## Ba4CoNbO8 [Cmmm]
DFT-HSE06 results
computed least direct gap: 3.15 eV

## La12Ag5In [Immm]
DFT-r2SCAN results
mean Bader basin volume (La): 31.4 Å³
mean Bader basin volume (Ag): 31.5 Å³
mean Bader basin volume (In): 43.3 Å³

## C7H14O6P2 [C2/c]
r2SCAN+rVV10 results
mean Bader basin volume (C): 8.9 Å³
mean Bader basin volume (H): 6.2 Å³
mean Bader basin volume (P): 3.6 Å³
mean Bader basin volume (O): 16.1 Å³

## Li5CrBr2Cl6 [Cmmm]
r2SCAN+U results
quadrupole coupling size (Br): 147 MHz
highest NQR line (Br): 73.7 MHz

## NaBaAsO4 [P3m1]
DFT-r2SCAN results
distance to the next valence band: 0.29 eV

## CaAg3Zn2 [P63/mmc]
DFT-r2SCAN results
electrons per atom (filled shells, Ag 4d): 9.9
band centre from the Fermi level (filled shells, Ag 4d): -5.13 eV
electrons per atom (filled shells, Zn 3d): 10
band centre from the Fermi level (filled shells, Zn 3d): -7.55 eV

## Cd(HSO4)2 [P21/c]
r2SCAN+rVV10 results
field gradient Vzz (Cd): 3.40 ×10²¹ V/m²
field gradient's asymmetry (Cd): 0.65

## ScZrMnCo3 [R3m]
DFT-r2SCAN results
shear modulus: 53.0 GPa
Young's modulus: 140 GPa
Poisson ratio: 0.32
density: 7.15 g/cm³
hydrostatic bulk modulus: 131 GPa
universal anisotropy index: 1.2

## Ba2HoCu3O7 [Pmmm]
DFT-r2SCAN results
largest spin moment within a sphere without 4f moments: 0.43 μB

## C8H13CuN5O7 [P-1]
r2SCAN+rVV10 results
electron density of states mass: 15 m_e
effective density of conduction states at 300 K: 1.4e+21 per cm³
distance to the next conduction band of its spin: 0.00 eV
distance to the conduction bottom of the other spin: 1.56 eV
hole mass: 40 m_e
hole density of states mass: 11 m_e

## Ba2AgSe3 [Cmcm]
r2SCAN+rVV10 results
formation energy: -1.5 eV/atom

## Cs3Y2PuSe6 [C2/m]
r2SCAN+rVV10 results
sizes of spin moments (with spin-orbit coupling, Pu): 4.65 μB
net spin moment (with spin-orbit coupling): 4.86 μB per formula unit